Calculated properties

* CH₃CHCH(ads) → CH₃CCH(ads) + H(ads) on NiAl(110) with mixed Al/Ni termination: RPBE//rev-vdW-DF2 (remark: not checked against measurements) ΔE_r (each adsorbed species calculated separately) -0.21 eV
* bare (100) face of TiN, reaction [C5H7O2]* + Mo(MeCp)(CO)2(NO) → [C5H7O2]Mo(MeCp)(CO)(NO)* + CO (Mo(MeCp)(CO)2(NO) = dicarbonyl(methylcyclopentadienyl)(nitrosyl)molybdenum) at a full inhibitor layer of acetylacetone (enol) (bound by Hacac → C5H7O2* + ½ H2; 3.4 per nm²), less one molecule per cell,, A = 1.78 nm² per cell: r2SCAN+rVV10 (remark: not checked against measurements; other bonds change too) ΔE_r for forming the adsorbed products from the non-interacting reactants 0.93 eV, net reaction energy with reactants and products at infinite separation 1.06 eV
* bond scission in adsorbed CH₂NH yielding CHNH* + H* on the Si/Ti-terminated (131) plane of the C54 polymorph of TiSi₂ (Miller indices for a < b < c): rev-vdW-DF2 (remark: not checked against measurements) ΔE_r (each adsorbed species calculated separately) 0.14 eV
* hydroxylated monoclinic ZrO₂(1̄11) with 4.5 bridging OH nm⁻², reaction C6H11* + H2O → C6H12O + H* at a full inhibitor layer of 3-hexyne (bound by hexyne + H* → C6H11*; 3.0 per nm²), A = 1.33 nm² per cell: HSE06-D3(BJ)//r2SCAN+rVV10 (remark: r2SCAN+rVV10 missed its lab check on layers' densities and losses) ΔE_r for forming the adsorbed products from the non-interacting reactants -0.21 eV, net reaction energy with reactants and products at infinite separation 0.63 eV, E_des of the gaseous product 0.84 eV